First-principles data

When ScPt5As [P4/mmm] is calculated with HISS, the lowest optical phonon at the zone centre (negative if imaginary) is 84.08 cm⁻¹.